Relaxed structures from a DFT study of Sc on Si's site at the C core of the basal 90° Shockley partial in SiC (P63mc)

They can include metastable forms and reference structures, such as a clean host or a free molecule. Learned potentials proposed many of the starting structures, and made any amorphous part.

The defect in the dipole's cell (C448ScSi447, charge +1, net moment 2 μB), relaxed in r2SCAN:
896
Lattice="19.5304 -20.1947 -1.4829 17.7455 20.1947 1.5496 0 0 12.3107" pbc="T T T"
C 7.019 -2.97 -0.068
Si 5.338 -2.249 -0.09
C 19.1 -17.969 -0.027
Si 20.901 -17.344 -0.027
C 20.983 -15.451 -0.006
C 15.689 -15.425 -0.011
Si 17.464 -14.8 -0.005
Si 22.777 -14.826 0.001
C 17.499 -12.908 0.015
C 22.815 -12.921 0.024
Si 15.738 -12.275 0.016
Si 21.042 -12.286 0.022
Si 26.387 -12.307 0.044
C 10.429 -10.418 0.025
C 15.737 -10.397 0.033
C 21.052 -10.391 0.039
C 26.397 -10.39 0.05
Si 13.964 -9.779 0.034
Si 19.273 -9.76 0.04
Si 24.618 -9.746 0.048
C 8.648 -7.957 0.009
C 29.973 -7.82 0.05
Si 10.421 -7.363 0.038
C 31.811 -5.314 0.028
Si 6.938 -4.851 -0.024
Si 28.178 -4.579 0.035
C 33.733 -2.81 -0.002
C 28.168 -2.601 0.001
Si 31.967 -2.152 -0.018
C 13.942 -7.902 0.051
C 19.251 -7.864 0.057
C 24.615 -7.828 0.062
Si 15.699 -7.262 0.056
Si 21.022 -7.232 0.063
Si 26.398 -7.178 0.063
C 10.414 -5.518 0.061
C 15.65 -5.383 0.077
C 20.97 -5.339 0.082
C 26.383 -5.255 0.076
Si 12.143 -4.825 0.077
Si 17.396 -4.73 0.083
Si 22.737 -4.695 0.089
C 12.094 -2.95 0.119
C 17.289 -2.838 0.102
C 22.624 -2.8 0.116
Si 10.333 -2.416 0.145
Si 15.494 -2.221 0.112
Si 20.795 -2.189 0.109
Si 26.226 -2.08 0.124
C 15.304 -0.334 0.115
C 20.585 -0.305 0.126
Si 18.777 0.322 0.114
Si 13.473 0.268 0.171
Si 24.044 0.37 0.181
C 25.837 -0.223 0.286
C 9.911 -0.627 0.384
C 8.386 -0.547 1.16
C 29.62 -0.198 1.308
C 2.935 -0.318 1.423
Si 4.767 0.295 1.378
Si 31.408 0.389 1.429
C 4.94 2.185 1.44
Si 6.782 2.768 1.445
Si 18.244 -17.331 1.513
C 23.657 -15.471 1.536
C 18.327 -15.441 1.532
Si 14.835 -14.774 1.53
Si 20.111 -14.812 1.536
Si 7.765 -7.359 1.541
C 7.777 -5.505 1.526
C 4.436 -2.876 1.458
C 30.995 -2.759 1.533
Si 7.899 -2.389 1.458
Si 2.712 -2.213 1.46
Si 34.665 -2.185 1.531
Si 29.207 -2.058 1.501
C 34.868 -0.29 1.501
Si 36.68 0.335 1.511
C 31.586 2.275 1.503
Si 33.362 2.885 1.516
Si 28.167 3.027 1.522
C 6.823 4.679 1.498
C 28.18 4.87 1.542
Si 8.626 5.312 1.548
Si 29.95 5.454 1.54
C 8.634 7.238 1.549
C 12.208 9.787 1.547
Si 10.43 10.443 1.54
Si 15.776 10.41 1.549
C 15.799 12.313 1.531
C 21.099 12.284 1.537
Si 17.584 12.932 1.529
Si 22.871 12.887 1.539
Si 12.242 12.976 1.528
C 17.642 14.826 1.51
C 22.91 14.765 1.519
Si 14.098 15.485 1.506
Si 19.433 15.452 1.507
C 19.551 17.35 1.479
Si 17.808 17.996 1.478
C 14.857 -12.895 1.551
C 20.151 -12.913 1.557
C 25.488 -12.942 1.577
Si 13.093 -12.271 1.552
Si 18.384 -12.282 1.557
Si 23.712 -12.294 1.568
C 13.088 -10.407 1.569
C 18.389 -10.395 1.575
C 23.724 -10.388 1.582
Si 11.314 -9.808 1.567
Si 16.614 -9.765 1.576
Si 21.942 -9.755 1.582
Si 27.29 -9.744 1.592
C 11.302 -7.949 1.579
C 16.589 -7.877 1.594
C 21.928 -7.85 1.599
C 27.295 -7.815 1.599
Si 13.055 -7.299 1.592
Si 18.353 -7.244 1.599
Si 23.705 -7.211 1.603
Si 29.079 -7.172 1.587
C 13.021 -5.426 1.617
C 18.298 -5.357 1.62
C 23.665 -5.31 1.622
C 29.091 -5.235 1.575
Si 9.54 -4.935 1.598
Si 14.763 -4.763 1.622
Si 20.055 -4.715 1.625
Si 25.444 -4.65 1.625
Si 30.923 -4.662 1.564
C 14.675 -2.887 1.649
C 19.941 -2.822 1.647
Si 18.131 -2.204 1.646
C 15.941 2.201 1.635
C 21.252 2.229 1.637
C 10.479 2.292 1.589
C 26.431 2.392 1.628
Si 12.289 2.806 1.607
Si 17.701 2.837 1.629
Si 22.985 2.88 1.635
C 12.252 4.71 1.589
C 17.617 4.726 1.603
C 22.923 4.761 1.606
Si 14.027 5.348 1.591
Si 19.379 5.365 1.601
Si 24.663 5.433 1.592
C 13.998 7.253 1.572
C 19.34 7.258 1.58
C 24.644 7.299 1.578
C 29.955 7.32 1.56
Si 12.207 7.874 1.563
Si 17.558 7.88 1.574
Si 22.868 7.894 1.578
Si 28.181 7.922 1.564
C 17.55 9.772 1.556
C 22.856 9.764 1.563
Si 21.088 10.397 1.556
Si 26.397 10.377 1.567
C 9.551 -3.107 1.657
C 25.352 -2.748 1.66
Si 12.901 -2.267 1.655
Si 23.487 -2.161 1.659
C 12.76 -0.439 1.697
C 17.936 -0.318 1.658
C 23.222 -0.281 1.707
Si 16.12 0.306 1.661
Si 21.418 0.339 1.67
Si 26.615 0.549 1.849
Sc 10.705 0.214 2.09
Si 7.5 0.207 2.797
Si 28.818 0.556 2.786
C 5.623 -0.364 2.894
C 19.1 -17.97 3.049
Si 20.901 -17.345 3.05
Si 6.93 -4.867 3.048
C 7.004 -2.995 3.002
Si 5.328 -2.26 2.986
C 32.206 -0.262 2.995
Si 2.072 0.322 2.968
Si 34.027 0.353 3.035
C 7.687 2.106 2.988
C 2.24 2.213 2.99
C 29.009 2.393 3.04
Si 4.056 2.827 2.985
Si 30.768 2.949 3.043
Si 5.931 5.335 3.037
C 14.974 14.844 3.048
Si 22.068 15.421 3.048
Si 16.777 15.466 3.045
C 16.89 17.365 3.022
C 20.983 -15.452 3.072
C 15.687 -15.424 3.067
Si 17.464 -14.8 3.073
Si 22.776 -14.826 3.078
C 17.499 -12.908 3.093
C 22.814 -12.921 3.101
Si 15.737 -12.275 3.093
Si 21.042 -12.286 3.1
Si 26.386 -12.308 3.123
C 10.429 -10.418 3.103
C 15.736 -10.398 3.111
C 21.052 -10.391 3.117
C 26.397 -10.391 3.128
Si 13.964 -9.779 3.111
Si 19.273 -9.76 3.118
Si 24.618 -9.747 3.125
C 8.646 -7.956 3.087
C 13.942 -7.902 3.129
C 19.251 -7.864 3.136
C 24.614 -7.829 3.139
C 29.973 -7.821 3.127
Si 10.42 -7.363 3.117
Si 15.698 -7.262 3.137
Si 21.022 -7.232 3.141
Si 26.398 -7.18 3.141
C 10.408 -5.513 3.142
C 31.81 -5.312 3.107
Si 28.177 -4.585 3.111
C 33.727 -2.807 3.076
C 28.165 -2.607 3.077
Si 31.958 -2.154 3.06
C 34.199 2.24 3.056
Si 9.536 2.762 3.099
C 9.517 4.677 3.121
C 14.936 4.712 3.137
C 20.278 4.737 3.145
C 25.549 4.831 3.134
C 30.812 4.817 3.075
Si 11.323 5.315 3.119
Si 16.709 5.353 3.137
Si 22.03 5.383 3.141
Si 27.302 5.468 3.091
C 11.311 7.235 3.104
C 16.672 7.253 3.116
C 21.996 7.266 3.12
C 27.296 7.324 3.102
Si 9.53 7.875 3.091
Si 14.886 7.878 3.109
Si 20.219 7.883 3.116
Si 25.52 7.912 3.113
C 9.536 9.797 3.08
C 14.883 9.778 3.092
C 20.207 9.767 3.098
C 25.511 9.77 3.107
Si 13.105 10.421 3.084
Si 18.437 10.404 3.091
Si 23.736 10.383 3.1
C 13.126 12.334 3.069
C 18.456 12.3 3.071
C 23.737 12.255 3.083
Si 14.92 12.946 3.066
Si 20.233 12.918 3.071
C 20.288 14.807 3.05
C 15.648 -5.381 3.161
C 20.97 -5.339 3.16
C 26.382 -5.257 3.154
Si 12.134 -4.817 3.155
Si 17.394 -4.73 3.163
Si 22.738 -4.695 3.167
C 12.06 -2.919 3.195
C 17.285 -2.838 3.185
C 22.627 -2.799 3.196
Si 10.271 -2.468 3.236
Si 15.488 -2.224 3.188
Si 20.796 -2.189 3.189
Si 26.228 -2.092 3.198
C 15.288 -0.336 3.225
C 20.588 -0.304 3.209
Si 13.463 0.266 3.224
Si 18.776 0.323 3.197
C 13.232 2.167 3.168
C 18.609 2.215 3.173
C 23.871 2.261 3.182
Si 15.014 2.817 3.163
Si 20.357 2.852 3.171
Si 25.569 2.976 3.158
Si 24.036 0.375 3.252
C 25.844 -0.225 3.351
C 9.633 -0.691 3.839
C 8.197 -0.621 4.307
C 29.532 -0.194 4.399
C 4.432 -2.88 4.538
Si 2.708 -2.216 4.537
C 2.927 -0.32 4.499
Si 4.753 0.291 4.462
Si 31.401 0.405 4.519
C 4.936 2.182 4.519
Si 6.774 2.771 4.529
C 18.003 19.892 4.529
Si 18.246 -17.331 4.59
C 23.655 -15.471 4.614
C 18.327 -15.441 4.609
Si 14.835 -14.774 4.61
Si 20.111 -14.812 4.614
C 14.856 -12.895 4.629
C 20.151 -12.913 4.634
Si 13.092 -12.271 4.631
Si 18.384 -12.282 4.635
Si 23.711 -12.294 4.646
C 13.088 -10.407 4.646
Si 11.314 -9.808 4.645
Si 7.762 -7.361 4.621
C 7.769 -5.505 4.609
Si 30.92 -4.661 4.642
C 30.986 -2.751 4.611
Si 7.826 -2.455 4.567
Si 34.665 -2.185 4.608
Si 29.188 -2.075 4.585
C 34.871 -0.29 4.574
Si 36.681 0.334 4.585
C 31.576 2.281 4.583
Si 33.362 2.887 4.595
Si 28.174 3.021 4.597
C 6.818 4.681 4.577
C 28.18 4.863 4.621
Si 8.62 5.309 4.639
Si 29.95 5.453 4.618
C 8.632 7.236 4.633
C 13.992 7.243 4.649
C 29.954 7.318 4.638
Si 12.204 7.87 4.642
Si 28.181 7.922 4.642
C 12.207 9.784 4.626
C 17.55 9.772 4.633
C 22.855 9.763 4.641
Si 10.43 10.442 4.619
Si 15.776 10.41 4.627
Si 21.087 10.395 4.634
Si 26.397 10.377 4.645
C 15.799 12.313 4.608
C 21.097 12.281 4.614
Si 17.583 12.932 4.607
Si 22.868 12.882 4.617
Si 12.242 12.976 4.606
C 17.642 14.826 4.587
C 22.904 14.758 4.596
Si 14.097 15.486 4.583
Si 19.433 15.451 4.584
C 19.551 17.349 4.555
Si 17.808 17.996 4.554
C 25.486 -12.942 4.654
C 18.389 -10.395 4.653
C 23.724 -10.388 4.66
Si 16.615 -9.765 4.654
Si 21.942 -9.755 4.66
Si 27.291 -9.746 4.67
C 11.302 -7.948 4.656
C 16.59 -7.877 4.673
C 21.928 -7.85 4.677
C 27.296 -7.817 4.676
Si 13.053 -7.297 4.668
Si 18.353 -7.244 4.677
Si 23.706 -7.211 4.681
Si 29.079 -7.173 4.665
C 13.015 -5.421 4.691
C 18.297 -5.356 4.698
C 23.667 -5.31 4.7
C 29.091 -5.237 4.653
Si 9.536 -4.944 4.691
Si 14.75 -4.752 4.698
Si 20.055 -4.715 4.703
Si 25.446 -4.651 4.704
C 14.641 -2.857 4.724
C 19.939 -2.821 4.725
C 25.361 -2.745 4.741
Si 12.851 -2.261 4.744
Si 18.129 -2.202 4.724
Si 23.493 -2.162 4.739
C 17.934 -0.316 4.74
Si 16.119 0.31 4.749
C 10.502 2.099 4.698
C 15.937 2.203 4.712
C 21.256 2.229 4.715
C 26.44 2.383 4.706
Si 12.308 2.774 4.701
Si 17.7 2.838 4.705
Si 22.988 2.882 4.714
C 12.235 4.677 4.667
C 17.616 4.726 4.681
C 22.924 4.761 4.684
Si 14.021 5.334 4.669
Si 19.379 5.365 4.679
Si 24.664 5.432 4.671
C 19.34 7.257 4.658
C 24.644 7.298 4.655
Si 17.558 7.88 4.652
Si 22.868 7.893 4.656
C 9.522 -3.112 4.771
C 12.539 -0.375 4.799
C 23.241 -0.279 4.789
Si 21.425 0.34 4.751
Si 26.561 0.556 4.89
Si 10.678 0.222 5.039
Si 7.429 0.2 5.884
C 5.588 -0.367 5.989
Si 2.069 0.321 6.048
Si 28.9 0.567 5.953
C 19.101 -17.97 6.127
Si 20.901 -17.345 6.128
C 20.982 -15.451 6.149
C 15.689 -15.424 6.145
Si 6.921 -4.876 6.142
C 6.978 -3.012 6.113
Si 5.311 -2.264 6.078
Si 31.962 -2.153 6.138
C 32.219 -0.261 6.063
Si 34.034 0.352 6.106
C 7.672 2.099 6.059
C 2.238 2.212 6.067
C 34.201 2.24 6.132
C 29 2.394 6.131
Si 4.053 2.827 6.065
Si 30.774 2.952 6.133
Si 5.928 5.335 6.115
C 13.126 12.333 6.146
C 18.455 12.299 6.149
Si 14.919 12.946 6.144
Si 20.231 12.916 6.149
C 14.973 14.845 6.125
C 20.285 14.805 6.128
Si 22.066 15.416 6.127
Si 16.777 15.466 6.122
C 16.89 17.365 6.098
Si 17.465 -14.8 6.151
Si 22.775 -14.826 6.156
C 17.499 -12.908 6.17
C 22.813 -12.921 6.179
Si 15.738 -12.275 6.172
Si 21.042 -12.286 6.177
Si 26.388 -12.312 6.2
C 10.429 -10.418 6.18
C 15.736 -10.397 6.188
C 21.052 -10.391 6.195
C 26.399 -10.393 6.205
Si 13.964 -9.778 6.188
Si 19.273 -9.76 6.195
Si 24.618 -9.748 6.203
C 8.647 -7.957 6.165
C 13.941 -7.9 6.204
C 19.251 -7.864 6.213
C 24.615 -7.83 6.217
C 29.973 -7.82 6.205
Si 10.421 -7.365 6.197
Si 15.697 -7.258 6.212
Si 21.023 -7.232 6.218
Si 26.398 -7.181 6.219
C 10.412 -5.518 6.224
C 15.643 -5.374 6.233
C 20.971 -5.339 6.237
C 26.384 -5.258 6.232
C 31.81 -5.312 6.183
Si 12.136 -4.82 6.237
Si 17.391 -4.728 6.238
Si 22.739 -4.695 6.245
Si 28.181 -4.59 6.192
C 33.729 -2.807 6.152
C 28.174 -2.616 6.162
C 18.61 2.215 6.249
Si 9.532 2.698 6.211
Si 15.019 2.819 6.245
Si 20.359 2.853 6.248
C 9.523 4.631 6.188
C 14.935 4.711 6.215
C 20.278 4.737 6.222
C 25.552 4.828 6.21
C 30.809 4.817 6.155
Si 11.32 5.299 6.2
Si 16.709 5.354 6.214
Si 22.03 5.383 6.219
Si 27.304 5.468 6.171
C 11.309 7.224 6.181
C 16.671 7.253 6.193
C 21.997 7.266 6.198
C 27.296 7.325 6.179
Si 9.53 7.873 6.169
Si 14.884 7.874 6.187
Si 20.219 7.883 6.194
Si 25.52 7.912 6.19
C 9.538 9.795 6.159
C 14.882 9.775 6.168
C 20.206 9.765 6.175
C 25.511 9.77 6.185
Si 13.105 10.419 6.162
Si 18.437 10.403 6.169
Si 23.735 10.381 6.178
C 23.735 12.253 6.161
C 12.073 -2.932 6.279
C 17.275 -2.835 6.258
C 22.627 -2.799 6.272
Si 10.308 -2.413 6.326
Si 15.476 -2.219 6.265
Si 20.797 -2.189 6.266
Si 26.251 -2.098 6.28
C 15.246 -0.334 6.286
C 20.591 -0.304 6.284
Si 13.414 0.282 6.327
Si 18.778 0.324 6.273
Si 24.063 0.385 6.333
C 13.241 2.173 6.256
C 23.878 2.263 6.259
Si 25.577 2.974 6.257
C 25.933 -0.218 6.44
C 9.869 -0.577 6.658
C 8.305 -0.57 7.281
C 29.621 -0.2 7.485
Si 4.74 0.293 7.547
C 4.423 -2.881 7.624
Si 7.881 -2.405 7.62
Si 2.703 -2.215 7.62
C 2.918 -0.319 7.583
C 34.873 -0.29 7.65
Si 31.425 0.393 7.601
C 4.932 2.184 7.597
Si 6.772 2.772 7.607
C 19.549 17.349 7.634
Si 17.807 17.995 7.632
C 18.001 19.891 7.606
Si 18.247 -17.331 7.669
C 23.655 -15.47 7.691
C 18.328 -15.441 7.687
Si 14.836 -14.774 7.688
Si 20.111 -14.811 7.692
C 14.858 -12.894 7.707
C 20.151 -12.913 7.712
C 25.486 -12.941 7.731
Si 13.094 -12.27 7.709
Si 18.384 -12.282 7.713
Si 23.711 -12.294 7.723
C 13.089 -10.407 7.723
C 18.388 -10.394 7.73
C 23.724 -10.388 7.738
Si 11.314 -9.81 7.723
Si 16.614 -9.764 7.731
Si 21.942 -9.754 7.737
Si 27.291 -9.745 7.747
C 11.304 -7.951 7.734
C 16.589 -7.875 7.748
Si 7.766 -7.359 7.701
Si 13.054 -7.299 7.746
Si 29.08 -7.173 7.744
C 7.777 -5.505 7.689
C 29.093 -5.236 7.733
Si 30.925 -4.663 7.721
C 30.998 -2.758 7.691
Si 34.667 -2.185 7.686
Si 29.21 -2.068 7.665
Si 36.683 0.334 7.663
C 31.585 2.277 7.662
Si 33.365 2.886 7.675
Si 28.166 3.03 7.699
C 6.817 4.68 7.652
C 12.236 4.676 7.748
C 28.181 4.87 7.7
Si 8.626 5.292 7.713
Si 14.021 5.333 7.749
Si 24.665 5.432 7.75
Si 29.95 5.455 7.701
C 8.635 7.225 7.705
C 13.992 7.242 7.728
C 19.34 7.257 7.735
C 24.645 7.298 7.732
C 29.955 7.32 7.717
Si 12.204 7.867 7.719
Si 17.558 7.88 7.73
Si 22.868 7.893 7.733
Si 28.181 7.922 7.72
C 12.207 9.782 7.702
C 17.55 9.771 7.71
C 22.855 9.763 7.719
Si 10.431 10.443 7.696
Si 15.776 10.409 7.704
Si 21.086 10.394 7.712
Si 26.397 10.377 7.723
C 15.799 12.312 7.685
C 21.095 12.279 7.692
Si 17.583 12.931 7.684
Si 22.865 12.878 7.696
Si 12.242 12.976 7.682
C 17.641 14.825 7.665
C 22.897 14.752 7.676
Si 14.098 15.486 7.661
Si 19.432 15.45 7.662
C 21.929 -7.85 7.754
C 27.296 -7.816 7.754
Si 18.352 -7.243 7.754
Si 23.707 -7.21 7.759
C 13.019 -5.426 7.77
C 18.296 -5.355 7.773
C 23.668 -5.309 7.777
Si 9.54 -4.926 7.764
Si 14.752 -4.752 7.778
Si 20.054 -4.715 7.779
Si 25.447 -4.649 7.781
C 9.552 -3.095 7.832
C 14.65 -2.859 7.804
C 19.937 -2.821 7.8
C 25.362 -2.743 7.813
Si 12.865 -2.26 7.828
Si 18.125 -2.202 7.798
Si 23.497 -2.163 7.812
C 17.925 -0.316 7.808
Si 16.104 0.309 7.819
Si 21.433 0.341 7.82
C 10.508 2.09 7.794
C 15.94 2.202 7.789
C 21.257 2.229 7.79
C 26.436 2.39 7.797
Si 12.304 2.773 7.79
Si 17.702 2.837 7.783
Si 22.99 2.88 7.796
C 17.616 4.726 7.758
C 22.925 4.76 7.761
Si 19.379 5.365 7.756
C 12.576 -0.375 7.9
C 23.254 -0.28 7.857
Si 10.707 0.194 8.077
Si 26.643 0.553 8.055
Si 7.487 0.208 8.928
C 5.616 -0.361 9.049
Si 28.842 0.556 8.994
Si 5.329 -2.255 9.146
C 32.238 -0.263 9.145
Si 2.07 0.322 9.13
C 7.683 2.107 9.131
C 2.238 2.213 9.147
Si 4.054 2.828 9.144
C 19.102 -17.969 9.206
Si 20.901 -17.344 9.207
C 20.983 -15.45 9.228
C 15.69 -15.424 9.223
Si 17.465 -14.8 9.229
Si 22.776 -14.825 9.234
C 17.5 -12.908 9.248
Si 15.738 -12.275 9.249
C 8.648 -7.957 9.244
Si 6.932 -4.857 9.212
C 7.006 -2.982 9.17
C 33.734 -2.81 9.231
C 28.172 -2.601 9.237
Si 31.969 -2.153 9.217
Si 34.04 0.351 9.187
C 34.205 2.24 9.21
C 29.015 2.399 9.207
Si 30.773 2.95 9.211
C 30.814 4.819 9.232
Si 5.928 5.336 9.193
Si 9.53 7.875 9.243
C 9.538 9.797 9.234
C 14.882 9.776 9.245
Si 13.106 10.42 9.238
Si 18.437 10.403 9.246
C 13.126 12.333 9.223
C 18.455 12.299 9.227
C 23.737 12.254 9.239
Si 14.92 12.946 9.221
Si 20.231 12.916 9.227
C 14.974 14.844 9.203
C 20.283 14.805 9.207
Si 22.063 15.417 9.208
Si 16.777 15.466 9.2
C 16.891 17.365 9.177
C 22.814 -12.92 9.257
Si 21.042 -12.286 9.255
Si 26.386 -12.306 9.275
C 10.429 -10.419 9.258
C 15.737 -10.397 9.265
C 21.052 -10.39 9.272
C 26.397 -10.389 9.283
Si 13.964 -9.779 9.266
Si 19.273 -9.76 9.273
Si 24.618 -9.746 9.281
C 13.943 -7.903 9.282
C 19.251 -7.864 9.29
C 24.615 -7.828 9.295
C 29.973 -7.821 9.283
Si 10.422 -7.364 9.272
Si 15.697 -7.259 9.29
Si 21.023 -7.231 9.295
Si 26.398 -7.178 9.296
C 10.415 -5.518 9.294
C 15.646 -5.376 9.311
C 20.971 -5.339 9.314
C 26.384 -5.254 9.31
C 31.812 -5.314 9.262
Si 12.14 -4.821 9.314
Si 17.393 -4.728 9.316
Si 22.739 -4.694 9.321
Si 28.179 -4.58 9.269
C 17.281 -2.836 9.336
C 22.628 -2.798 9.346
Si 15.484 -2.219 9.346
Si 20.798 -2.189 9.34
Si 18.781 0.323 9.342
C 13.248 2.172 9.336
C 18.611 2.215 9.324
C 23.871 2.26 9.34
Si 9.547 2.699 9.294
Si 15.021 2.819 9.325
Si 20.359 2.852 9.325
Si 25.569 2.975 9.332
C 9.526 4.636 9.265
C 14.937 4.712 9.293
C 20.279 4.737 9.299
C 25.547 4.832 9.29
Si 11.32 5.302 9.28
Si 16.71 5.354 9.292
Si 22.03 5.382 9.296
Si 27.301 5.47 9.25
C 11.31 7.227 9.259
C 16.672 7.253 9.271
C 21.997 7.266 9.275
C 27.296 7.326 9.257
Si 14.885 7.875 9.264
Si 20.219 7.883 9.271
Si 25.519 7.912 9.268
C 20.206 9.766 9.254
C 25.51 9.77 9.263
Si 23.736 10.383 9.256
C 12.085 -2.936 9.357
Si 10.322 -2.409 9.397
Si 26.229 -2.08 9.361
C 15.264 -0.334 9.366
C 20.595 -0.304 9.352
Si 13.434 0.279 9.416
Si 24.055 0.371 9.422
C 25.848 -0.223 9.527
C 9.903 -0.57 9.7
C 8.319 -0.556 10.35
C 29.626 -0.196 10.549
Si 4.77 0.294 10.619
Si 18.246 -17.331 10.746
C 4.436 -2.874 10.697
Si 7.902 -2.391 10.689
Si 2.712 -2.213 10.696
Si 29.211 -2.054 10.738
C 2.934 -0.318 10.66
C 34.877 -0.291 10.731
Si 36.683 0.335 10.743
Si 31.416 0.388 10.67
C 4.939 2.186 10.673
C 31.589 2.275 10.738
Si 6.78 2.772 10.681
C 6.819 4.683 10.727
C 17.641 14.825 10.743
Si 14.099 15.485 10.739
Si 19.432 15.451 10.741
C 19.548 17.349 10.715
Si 17.807 17.996 10.712
C 18.002 19.892 10.687
C 23.657 -15.47 10.769
C 18.328 -15.441 10.765
Si 14.835 -14.774 10.764
Si 20.111 -14.811 10.769
C 14.858 -12.894 10.784
C 20.151 -12.913 10.79
C 25.489 -12.941 10.809
Si 13.094 -12.27 10.786
Si 18.384 -12.282 10.79
Si 23.713 -12.294 10.801
C 13.089 -10.407 10.801
C 18.389 -10.395 10.808
C 23.724 -10.387 10.815
Si 11.314 -9.809 10.8
Si 16.615 -9.765 10.808
Si 21.942 -9.755 10.815
Si 27.29 -9.743 10.825
C 11.304 -7.951 10.811
C 16.59 -7.878 10.825
C 21.928 -7.85 10.832
C 27.295 -7.814 10.832
Si 7.765 -7.355 10.776
Si 13.056 -7.301 10.823
Si 18.353 -7.244 10.831
Si 23.706 -7.21 10.836
Si 29.079 -7.171 10.821
C 7.778 -5.5 10.762
C 13.022 -5.431 10.846
C 29.092 -5.233 10.809
Si 9.543 -4.929 10.832
Si 30.924 -4.661 10.798
C 30.998 -2.758 10.767
Si 34.668 -2.185 10.765
Si 33.364 2.885 10.751
Si 28.168 3.026 10.765
C 12.238 4.679 10.826
C 17.618 4.727 10.835
C 22.923 4.76 10.839
C 28.18 4.87 10.777
Si 8.623 5.314 10.78
Si 14.022 5.335 10.827
Si 19.38 5.366 10.833
Si 24.662 5.434 10.827
Si 29.95 5.454 10.776
C 8.632 7.24 10.776
C 13.993 7.245 10.806
C 19.341 7.258 10.813
C 24.643 7.3 10.81
C 29.955 7.32 10.794
Si 12.206 7.872 10.795
Si 17.559 7.881 10.807
Si 22.868 7.894 10.811
Si 28.181 7.922 10.797
C 12.208 9.786 10.779
C 17.55 9.772 10.788
C 22.855 9.764 10.797
Si 10.43 10.443 10.773
Si 15.776 10.41 10.781
Si 21.087 10.396 10.789
Si 26.397 10.377 10.801
C 15.799 12.313 10.763
C 21.098 12.282 10.77
Si 17.583 12.932 10.762
Si 22.869 12.884 10.773
Si 12.242 12.976 10.76
C 22.905 14.761 10.753
C 18.298 -5.356 10.85
C 23.666 -5.309 10.854
Si 14.755 -4.754 10.856
Si 20.056 -4.715 10.856
Si 25.445 -4.648 10.859
C 9.561 -3.109 10.895
C 14.659 -2.863 10.883
C 19.942 -2.821 10.876
C 25.354 -2.747 10.893
Si 12.874 -2.261 10.905
Si 18.133 -2.202 10.875
Si 23.488 -2.159 10.892
C 17.944 -0.317 10.88
C 23.224 -0.28 10.94
Si 16.131 0.309 10.89
Si 21.422 0.338 10.902
C 10.51 2.096 10.874
C 15.946 2.203 10.865
C 21.251 2.229 10.869
C 26.433 2.389 10.868
Si 12.306 2.771 10.867
Si 17.704 2.838 10.86
Si 22.985 2.878 10.871
C 12.596 -0.378 10.976
Si 26.626 0.545 11.109
Si 10.718 0.188 11.151
Si 7.538 0.216 12.018
Si 28.832 0.55 12.046
C 5.644 -0.357 12.132
C 32.236 -0.263 12.221
Si 2.074 0.322 12.204
C 7.695 2.119 12.21
C 2.24 2.214 12.224
Si 4.057 2.828 12.219
Si 34.035 0.351 12.264
C 34.205 2.24 12.288
C 29.01 2.394 12.279
Si 30.77 2.947 12.282
C 9.517 4.681 12.32
C 30.813 4.817 12.309
Si 5.932 5.335 12.269
Si 27.3 5.47 12.325
C 11.312 7.238 12.335
C 16.674 7.254 12.348
C 27.295 7.326 12.334
Si 9.53 7.877 12.319
Si 14.887 7.879 12.341
Si 20.219 7.884 12.349
Si 25.519 7.912 12.346
C 9.536 9.798 12.312
C 14.883 9.778 12.322
C 20.207 9.767 12.331
C 25.51 9.77 12.34
Si 13.106 10.421 12.316
Si 18.437 10.404 12.324
Si 23.736 10.384 12.333
C 13.126 12.333 12.302
C 18.456 12.3 12.305
C 23.738 12.256 12.316
Si 14.92 12.946 12.299
Si 20.233 12.918 12.305
C 14.974 14.843 12.281
C 20.288 14.808 12.284
Si 22.069 15.422 12.283
Si 16.777 15.466 12.278
C 16.892 17.364 12.255
C 13.253 2.173 12.411
C 18.608 2.214 12.404
C 23.868 2.26 12.415
Si 9.551 2.757 12.357
Si 15.021 2.82 12.4
Si 20.356 2.852 12.403
Si 25.567 2.975 12.399
C 14.941 4.715 12.371
C 20.277 4.737 12.378
C 25.546 4.832 12.366
Si 11.32 5.318 12.352
Si 16.711 5.355 12.369
Si 22.029 5.383 12.374
C 21.996 7.266 12.353
C 18.003 19.892 13.765
